| Crystal | System | Theory | Remark | Result |
|---|---|---|---|---|
| N solute at the Σ3 (112)[1$\bar{1}$0] STGB in fcc Rh | solute coverage of one atom per 0.71 nm² | r²SCAN | only its sign was checked against measurements | Rice-Wang change in the work of separation per solute atom (negative if embrittling) (solute left where the cleavage finds it) -1.02 eV; change in the work of separation per area (solute left where the cleavage finds it) -0.23 J/m² |
| amorphous Ga$_{2}$O$_{3}$ | O atom (bonded to 3 Ga; 2.40 Å from the defect) at an O vacancy (charge 0; the missing O was bonded to 4 Ga; nearest metals Ga at 1.4 Å, Ga at 2.0 Å, Ga at 2.1 Å, Ga at 2.2 Å and Ga at 3.4 Å) | LAK on r2SCAN geometries | such values missed their lab check; a learned potential made the glass | quadrupole coupling C_Q of ¹⁷O 4.50 MHz |
| gaseous RhFCl2 | name: dichlorofluororhodium | B2GP-PLYP-D3(BJ)//ωB97X-D3(BJ) | - | electronic energy of the singlet relative to the triplet 0.18 eV; electronic energy of the quintet relative to the triplet 0.48 eV |
| amorphous InGaZnO4 of low density (5.24 g/cm³) | In atom (bonded to 4 O at 2.02 to 2.09 Å), defect-free, quenched sample 7 | r²SCAN | such values missed their lab check, which had only other elements; a learned potential made the glass | quadrupole coupling C_Q of ¹¹⁵In 278 MHz; field-gradient asymmetry η 0.84 |
| clean (111) facet of Cu | reaction MoO2Cl2 → MoO2Cl* + Cl* at a full inhibitor layer of 3-hexyne (bound by hexyne → C6H9* + ½ H2; 2.7 per nm²), less one molecule per cell,, cell footprint 1.48 nm², gas pressure set to 10 Pa | transition-state theory on r2SCAN+rVV10 | not checked against measurements; from a constrained structure, not a true saddle; the inhibitors move aside, over an unknown barrier; the product can fall back, so it assumes a further step that takes 1 s; with estimated vibrations | log10 of the net rate per site in s⁻¹, ignoring competing reactions (250 °C) 4.1; log10 of the net rate per site in s⁻¹, ignoring competing reactions (400 °C) 2.7; log10 of the net rate per site in s⁻¹, ignoring competing reactions (550 °C) 0.0 |
| amorphous In-Ga-Zn-O (In:Ga:Zn = 1:4:1) | Ga atom (bonded to 5 O; 3.03 Å from the defect) at an O vacancy holding one H (charge -1; as H on metal; the missing O was bonded to 1 In and 2 Ga; nearest metals Ga at 1.4 Å, In at 1.9 Å, Ga at 2.1 Å, In at 3.4 Å and Ga at 3.5 Å) | r²SCAN | such values missed their lab check; a learned potential made the glass; metals trap two of the electrons, and in HSE06 such forms are almost never as stable as charge +1 | quadrupole coupling C_Q of ⁷¹Ga -7.9 MHz; field-gradient asymmetry η 0.89 |
| asymmetric Σ3 [1$\bar{1}$0] tilt grain boundary with (11 11 $\bar{7}$)/($\bar{1}$ $\bar{1}$ 17) boundary planes in fcc Al | - | r²SCAN | may include another fault beside the boundary; a lower structure may exist | shortest Al-Al distance 2.70 Å |
| the gas-phase reaction MoOCl4 + Si(OSiH3)3 → MoOCl3 + SiCl(OSiH3)3 | second reactant: a molecular model of an E′ centre, which is a threefold Si with an unpaired electron; surface modeled: silica | collision theory for hard spheres 5 Å across | not checked against measurements; no saddle was found, and the real rate may be far lower | log10 of an upper bound on the rate constant in cm³ molecule⁻¹ s⁻¹ (100 °C, high-pressure limit) -9.7; log10 of an upper bound on the rate constant in cm³ molecule⁻¹ s⁻¹ (200 °C, high-pressure limit) -9.6; log10 of an upper bound on the rate constant in cm³ molecule⁻¹ s⁻¹ (300 °C, high-pressure limit) -9.6; log10 of an upper bound on the rate constant in cm³ molecule⁻¹ s⁻¹ (400 °C, high-pressure limit) -9.5 |